Within HSE, orthorhombic CsCuWSe4 [Pma2] is found to have a calculated smallest direct gap of 2.04 eV.
monoclinic La2BrCl2 [C2/m] was studied in r2SCAN+rVV10, where its cell volume per atom equals 31.3 Å³ per atom.